Relaxed structures from a DFT study of SiH3SiHSiH3 adsorbed on Si-terminated Mo3Si(110) precovered with 3.7 PF3 per nm²

They can include metastable forms and reference structures, such as a clean host or a free molecule. Learned potentials proposed many of the starting structures, and made any amorphous part.

A slab (F15H7Mo48P5Si27), relaxed in rev-vdW-DF2 with the first 32 atoms held:
102
Lattice="11.9807 0 0 -3.9936 11.2955 0 0 0 25" pbc="T T F"
Si 5.99 0 6
Si 9.984 1.412 6
Si 1.997 2.824 6
Si 5.99 4.236 6
Si -1.997 5.648 6
Si 1.997 7.06 6
Si 5.99 8.472 6
Si -1.997 9.884 6
Mo 0.499 0.706 6.865
Mo 3.494 0.706 6.865
Mo -0.499 3.53 6.865
Mo 8.486 3.53 6.865
Mo 4.493 6.354 6.865
Mo 7.488 6.354 6.865
Mo 0.499 9.178 6.865
Mo 3.494 9.178 6.865
Mo 7.987 0.706 7.729
Mo 5.99 2.118 7.729
Mo 3.994 3.53 7.729
Mo 1.997 4.942 7.729
Mo 0 6.354 7.729
Mo -1.997 7.766 7.729
Mo 7.987 9.178 7.729
Mo 5.99 10.589 7.729
Mo 1.498 2.118 8.594
Mo 10.483 2.118 8.594
Mo 6.489 4.942 8.594
Mo 9.485 4.942 8.594
Mo 2.496 7.766 8.594
Mo 5.491 7.766 8.594
Mo -1.498 10.589 8.594
Mo 1.498 10.589 8.594
Si 3.988 1.407 9.43
Si 7.987 2.824 9.437
Si 0.017 4.256 9.436
Si 3.989 5.657 9.428
Si 7.986 7.054 9.438
Si 0.011 8.478 9.45
Si 3.995 9.88 9.428
Si 7.984 11.29 9.438
Mo 9.426 0.628 10.304
Mo 6.507 0.811 10.303
Mo 5.441 3.447 10.31
Mo 2.565 3.595 10.308
Mo -1.455 6.439 10.303
Mo -2.545 9.101 10.316
Mo 6.588 9.225 10.317
Mo 1.433 6.29 10.386
Mo 1.986 0.694 11.138
Mo 0.003 2.123 11.135
Mo 9.993 3.546 11.133
Mo 7.984 4.933 11.14
Mo 5.986 6.345 11.14
Mo 4.008 7.778 11.134
Mo 2.01 9.215 11.141
Mo 0 10.602 11.149
Mo 4.404 10.467 12.025
Mo 3.622 5.068 12.124
Mo 0.388 4.75 12.235
Mo 8.371 7.608 12.245
Mo -0.422 7.932 12.237
Mo 4.391 1.972 12.253
Mo 7.592 2.252 12.258
Mo 7.555 10.735 12.286
Si 9.938 1.372 12.611
Si 2.048 2.862 12.626
Si 5.929 4.138 12.645
Si -1.929 5.742 12.626
Si -2.089 9.819 12.647
Si 6.087 0.093 12.662
Si 1.976 7.111 12.712
Si 6.029 8.575 12.667
H -0.203 4.636 14.013
H 3.859 4.962 14.002
P 4.175 1.684 14.605
P 7.925 2.505 14.606
Si 2.689 5.918 14.582
P 8.071 7.099 14.561
P -0.23 8.356 14.562
P 7.411 11.101 14.65
F 7.014 5.958 14.892
F 0.873 9.412 14.994
F 2.957 0.798 15.099
F 9.122 3.447 15.057
Si 0.975 4.421 15.09
F 11.404 1.309 15.19
H 1.354 3.001 15.309
F 5.269 0.956 15.496
F 6.837 3.183 15.543
F 9.234 6.509 15.475
H 4.661 8.177 15.511
F -1.396 8.956 15.453
F 6.168 10.597 15.481
F 8.241 1.285 15.556
F 3.954 2.907 15.595
F 0.173 7.241 15.629
F 7.536 8.132 15.634
F -3.444 10.613 15.641
H 0.083 4.822 16.22
Si 3.868 7.129 16.219
H 4.767 6.219 16.988
H 2.867 7.76 17.126

A slab (F15H7Mo48P5Si27), relaxed in rev-vdW-DF2 with the first 32 atoms held:
102
Lattice="11.9807 0 0 -3.9936 11.2955 0 0 0 25" pbc="T T F"
Si 5.99 0 6
Si 9.984 1.412 6
Si 1.997 2.824 6
Si 5.99 4.236 6
Si -1.997 5.648 6
Si 1.997 7.06 6
Si 5.99 8.472 6
Si -1.997 9.884 6
Mo 0.499 0.706 6.865
Mo 3.494 0.706 6.865
Mo -0.499 3.53 6.865
Mo 8.486 3.53 6.865
Mo 4.493 6.354 6.865
Mo 7.488 6.354 6.865
Mo 0.499 9.178 6.865
Mo 3.494 9.178 6.865
Mo 7.987 0.706 7.729
Mo 5.99 2.118 7.729
Mo 3.994 3.53 7.729
Mo 1.997 4.942 7.729
Mo 0 6.354 7.729
Mo -1.997 7.766 7.729
Mo 7.987 9.178 7.729
Mo 5.99 10.589 7.729
Mo 1.498 2.118 8.594
Mo 10.483 2.118 8.594
Mo 6.489 4.942 8.594
Mo 9.485 4.942 8.594
Mo 2.496 7.766 8.594
Mo 5.491 7.766 8.594
Mo -1.498 10.589 8.594
Mo 1.498 10.589 8.594
Si 0 0.006 9.421
Si 3.998 1.409 9.438
Si 7.985 2.832 9.438
Si 0.02 4.257 9.439
Si 3.99 5.655 9.425
Si 7.986 7.064 9.436
Si 0.023 8.478 9.444
Si 3.995 9.891 9.44
Mo 9.389 0.664 10.319
Mo 6.537 0.788 10.316
Mo 5.449 3.448 10.319
Mo 2.568 3.599 10.31
Mo -1.443 6.438 10.296
Mo -2.51 9.076 10.302
Mo 6.547 9.261 10.3
Mo 1.44 6.296 10.391
Mo 1.996 0.692 11.124
Mo -0.009 2.119 11.13
Mo 9.99 3.548 11.137
Mo 7.992 4.957 11.139
Mo 5.984 6.349 11.135
Mo 3.995 7.773 11.134
Mo 2.018 9.209 11.16
Mo 0.01 10.598 11.152
Mo 7.573 10.721 12.016
Mo 7.606 2.298 12.245
Mo 0.363 4.733 12.215
Mo 3.606 5.064 12.15
Mo -0.404 7.935 12.233
Mo 4.398 1.976 12.266
Mo 8.385 7.656 12.255
Mo 4.422 10.469 12.277
Si 2.044 2.853 12.614
Si 5.921 4.166 12.649
Si -1.941 5.776 12.621
Si 6.033 8.53 12.62
Si -2.096 9.825 12.646
Si 6.078 0.105 12.661
Si 9.953 1.325 12.662
Si 1.986 7.097 12.742
H -0.378 4.517 13.922
H 3.752 4.896 14.028
P 4.168 1.732 14.62
P 7.959 2.84 14.551
Si 2.549 5.804 14.614
P 8.1 7.418 14.606
P -0.191 8.423 14.554
P 4.548 10.169 14.636
F 8.981 4.022 14.844
Si 0.788 4.319 15.01
F 0.984 9.408 14.966
F 2.998 0.78 15.108
F 6.966 6.408 15.068
F 4.47 8.668 15.182
H 1.094 2.887 15.294
F -1.312 9.156 15.413
F 5.293 1.101 15.538
F 6.806 3.391 15.498
F 9.237 6.818 15.538
F 5.807 10.613 15.474
F 8.577 1.839 15.612
F 3.847 2.953 15.588
F 7.714 8.621 15.552
F 3.442 10.722 15.618
F 0.116 7.313 15.656
H -0.111 4.805 16.105
Si 3.457 6.369 16.731
H 4.94 6.462 16.717
H 2.828 7.624 17.227
H 3.029 5.229 17.598

A slab (F15H7Mo48P5Si27), relaxed in rev-vdW-DF2 with the first 32 atoms held:
102
Lattice="11.9807 0 0 -3.9936 11.2955 0 0 0 25" pbc="T T F"
Si 5.99 0 6
Si 9.984 1.412 6
Si 1.997 2.824 6
Si 5.99 4.236 6
Si -1.997 5.648 6
Si 1.997 7.06 6
Si 5.99 8.472 6
Si -1.997 9.884 6
Mo 0.499 0.706 6.865
Mo 3.494 0.706 6.865
Mo -0.499 3.53 6.865
Mo 8.486 3.53 6.865
Mo 4.493 6.354 6.865
Mo 7.488 6.354 6.865
Mo 0.499 9.178 6.865
Mo 3.494 9.178 6.865
Mo 7.987 0.706 7.729
Mo 5.99 2.118 7.729
Mo 3.994 3.53 7.729
Mo 1.997 4.942 7.729
Mo 0 6.354 7.729
Mo -1.997 7.766 7.729
Mo 7.987 9.178 7.729
Mo 5.99 10.589 7.729
Mo 1.498 2.118 8.594
Mo 10.483 2.118 8.594
Mo 6.489 4.942 8.594
Mo 9.485 4.942 8.594
Mo 2.496 7.766 8.594
Mo 5.491 7.766 8.594
Mo -1.498 10.589 8.594
Mo 1.498 10.589 8.594
Si 0.004 0 9.438
Si 4.012 1.43 9.438
Si 7.997 2.816 9.427
Si -0.003 4.24 9.438
Si 3.996 5.653 9.427
Si 7.98 7.059 9.434
Si -0.004 8.48 9.432
Si 3.993 9.88 9.448
Mo 9.446 0.621 10.307
Mo 6.56 0.774 10.321
Mo 2.54 3.615 10.309
Mo 1.392 6.309 10.306
Mo -1.456 6.438 10.32
Mo -2.547 9.105 10.31
Mo 6.546 9.247 10.307
Mo 5.473 3.447 10.352
Mo 2.011 0.715 11.131
Mo 0.009 2.118 11.137
Mo 9.997 3.536 11.135
Mo 7.986 4.939 11.086
Mo 5.993 6.352 11.136
Mo 1.988 9.181 11.145
Mo 0.01 10.604 11.139
Mo 3.977 7.764 11.15
Mo 3.554 5.066 12.01
Mo 7.668 2.308 12.14
Mo 8.39 7.619 12.233
Mo -0.395 7.938 12.245
Mo 7.585 10.713 12.249
Mo 4.407 1.994 12.277
Mo 0.412 4.809 12.269
Mo 4.391 10.444 12.252
Si 9.942 1.315 12.638
Si -1.944 5.722 12.649
Si 6.056 8.54 12.64
Si -2.054 9.821 12.639
Si 6.051 0.094 12.655
Si 2.044 2.875 12.658
Si 1.941 6.951 12.661
Si 5.859 4.187 12.763
H 8.263 2.718 13.945
H 8.525 7.97 13.956
Si 7.471 4.053 14.445
Si 8.13 6.345 14.537
P 4.362 1.989 14.638
P 0.226 4.462 14.623
P -0.144 8.401 14.584
P 4.169 10.041 14.595
P 7.779 11.012 14.608
F 0.452 9.825 14.934
F -0.51 3.122 15.044
F 3.053 8.999 14.998
F 0.91 0.725 15.069
H 6.803 6.749 15.141
F 3.385 1.003 15.377
F 10.614 0.363 15.485
F 5.652 1.578 15.47
F 4.015 3.288 15.467
F 0.827 7.573 15.523
F 5.311 9.356 15.466
F 1.476 4.346 15.578
F -0.631 5.399 15.571
F -1.359 8.455 15.59
F 8.123 9.836 15.602
F 3.804 11.172 15.63
H 9.105 6.475 15.656
Si 7.357 3.535 16.766
H 7.873 2.166 17.043
H 5.995 3.721 17.339
H 8.278 4.538 17.384

A slab (F15H7Mo48P5Si27), relaxed in rev-vdW-DF2 with the first 32 atoms held:
102
Lattice="11.9807 0 0 -3.9936 11.2955 0 0 0 25" pbc="T T F"
Si 5.99 0 6
Si 9.984 1.412 6
Si 1.997 2.824 6
Si 5.99 4.236 6
Si -1.997 5.648 6
Si 1.997 7.06 6
Si 5.99 8.472 6
Si -1.997 9.884 6
Mo 0.499 0.706 6.865
Mo 3.494 0.706 6.865
Mo -0.499 3.53 6.865
Mo 8.486 3.53 6.865
Mo 4.493 6.354 6.865
Mo 7.488 6.354 6.865
Mo 0.499 9.178 6.865
Mo 3.494 9.178 6.865
Mo 7.987 0.706 7.729
Mo 5.99 2.118 7.729
Mo 3.994 3.53 7.729
Mo 1.997 4.942 7.729
Mo 0 6.354 7.729
Mo -1.997 7.766 7.729
Mo 7.987 9.178 7.729
Mo 5.99 10.589 7.729
Mo 1.498 2.118 8.594
Mo 10.483 2.118 8.594
Mo 6.489 4.942 8.594
Mo 9.485 4.942 8.594
Mo 2.496 7.766 8.594
Mo 5.491 7.766 8.594
Mo -1.498 10.589 8.594
Mo 1.498 10.589 8.594
Si 3.991 1.422 9.432
Si 7.993 2.831 9.423
Si -0.005 4.229 9.45
Si 3.988 5.65 9.444
Si 7.989 7.053 9.414
Si 0.001 8.466 9.435
Si 3.993 9.886 9.437
Si -3.984 11.286 9.445
Mo 9.483 0.59 10.299
Mo 6.553 0.792 10.298
Mo 5.393 3.481 10.307
Mo 2.534 3.608 10.326
Mo 1.44 6.271 10.315
Mo -1.431 6.41 10.322
Mo -2.535 9.089 10.323
Mo 6.532 9.248 10.331
Mo 1.996 0.717 11.141
Mo 7.98 4.929 11.143
Mo 5.995 6.36 11.135
Mo 3.978 7.773 11.13
Mo 1.998 9.186 11.137
Mo 0.011 10.614 11.112
Mo 0.002 2.114 11.152
Mo 9.981 3.501 11.152
Mo 7.583 2.239 12.009
Mo 8.389 7.596 12.145
Mo 3.616 5.142 12.239
Mo -0.396 7.945 12.245
Mo 4.394 2.011 12.284
Mo 0.37 4.811 12.295
Mo 4.386 10.52 12.263
Mo 7.642 10.674 12.285
Si 6.009 0.085 12.633
Si 1.912 6.978 12.633
Si 9.929 1.321 12.706
Si 2.044 2.927 12.663
Si 5.951 4.123 12.651
Si -1.962 5.74 12.655
Si 5.945 8.527 12.686
Si -1.98 9.861 12.651
H 8.621 7.588 13.929
Si 7.727 9.016 14.179
H 10.313 1.629 14.403
Si 11.592 0.644 14.478
P 4.005 5.794 14.544
P 4.163 1.845 14.649
P -0.061 4.573 14.642
P -0.086 8.452 14.55
P 4.098 10.657 14.606
H 0.7 1.643 14.658
F 4.291 7.331 14.833
F 0.307 9.946 14.881
F 10.648 3.71 15.052
F 3.044 0.858 15.183
F 7.921 0.759 15.332
F 2.918 9.892 15.326
F 5.266 5.277 15.366
F 1.065 7.819 15.438
F 5.333 1.349 15.587
F 3.741 3.069 15.558
F 0.95 3.864 15.632
F -0.418 5.776 15.605
F -1.247 8.332 15.628
F 5.221 10.116 15.599
F 2.932 5.619 15.685
H 11.252 0.117 15.838
Si 7.811 8.519 16.493
H 8.42 7.161 16.568
H 6.439 8.492 17.063
H -3.329 9.521 17.206

A slab (F15Mo48P5Si24), relaxed in rev-vdW-DF2 with the first 32 atoms held:
92
Lattice="11.9807 0 0 -3.9936 11.2955 0 0 0 25" pbc="T T F"
Si 5.99 0 6
Si 9.984 1.412 6
Si 1.997 2.824 6
Si 5.99 4.236 6
Si -1.997 5.648 6
Si 1.997 7.06 6
Si 5.99 8.472 6
Si -1.997 9.884 6
Mo 0.499 0.706 6.865
Mo 3.494 0.706 6.865
Mo -0.499 3.53 6.865
Mo 8.486 3.53 6.865
Mo 4.493 6.354 6.865
Mo 7.488 6.354 6.865
Mo 0.499 9.178 6.865
Mo 3.494 9.178 6.865
Mo 7.987 0.706 7.729
Mo 5.99 2.118 7.729
Mo 3.994 3.53 7.729
Mo 1.997 4.942 7.729
Mo 0 6.354 7.729
Mo -1.997 7.766 7.729
Mo 7.987 9.178 7.729
Mo 5.99 10.589 7.729
Mo 1.498 2.118 8.594
Mo 10.483 2.118 8.594
Mo 6.489 4.942 8.594
Mo 9.485 4.942 8.594
Mo 2.496 7.766 8.594
Mo 5.491 7.766 8.594
Mo -1.498 10.589 8.594
Mo 1.498 10.589 8.594
Si 3.989 1.403 9.434
Si 7.994 2.822 9.44
Si -0.004 4.234 9.43
Si 3.996 5.653 9.434
Si 7.981 7.051 9.445
Si -0.008 8.479 9.445
Si 3.993 9.873 9.434
Si 7.984 11.291 9.447
Mo 9.428 0.624 10.31
Mo 6.513 0.803 10.309
Mo 5.465 3.422 10.301
Mo 2.587 3.592 10.31
Mo 1.404 6.293 10.308
Mo -1.481 6.461 10.311
Mo -2.551 9.104 10.318
Mo 6.581 9.22 10.32
Mo 1.993 0.7 11.149
Mo 0.013 2.127 11.14
Mo 9.993 3.548 11.143
Mo 3.99 7.757 11.15
Mo 1.993 9.185 11.14
Mo 7.98 4.928 11.155
Mo 5.977 6.329 11.152
Mo -0.003 10.591 11.163
Mo 4.406 10.471 12.032
Mo 0.449 4.856 12.076
Mo 3.55 5.027 12.07
Mo 4.387 1.973 12.243
Mo 8.368 7.597 12.239
Mo 7.591 2.246 12.252
Mo -0.401 7.905 12.258
Mo 7.57 10.728 12.273
Si 9.944 1.362 12.629
Si 6.079 0.077 12.667
Si 2.021 2.904 12.665
Si 5.894 4.131 12.654
Si -1.898 5.726 12.659
Si 1.968 6.978 12.661
Si 6.025 8.574 12.668
Si -2.074 9.793 12.662
P 4.059 1.717 14.602
P 7.879 2.472 14.619
P 8.018 7.074 14.56
P -0.061 8.092 14.622
P 7.57 11.091 14.646
F 7.015 5.883 14.853
F 2.853 0.796 15.052
F -0.173 1.281 15.146
F 9.085 3.379 15.099
F 1.118 9.042 15.087
F 5.138 1.015 15.528
F 8.15 1.227 15.544
F 3.764 2.949 15.542
F 6.782 3.153 15.536
F 9.176 6.557 15.511
F 0.291 6.838 15.515
F 6.3 10.768 15.518
F 7.379 8.086 15.592
F -1.157 8.71 15.579
F -3.337 10.425 15.59
